Formula & System & Theory & Remark & per-atom atomisation energy of the adsorbed cluster into gas-phase atoms, leaving the clean slab [eV] & Energy cost of dividing into two surface-bound clusters with 2 and 2 atoms [eV] \\
\hline
Sb_4 cluster on the bare buckled-dimer Si(100) surface in its p(2×2) cell & lowest total energy among the structures sampled, no cluster-surface reaction & rev-vdW-DF2 & the same calculation in r2SCAN+rVV10 missed its lab check & 3.57 & -0.63 \\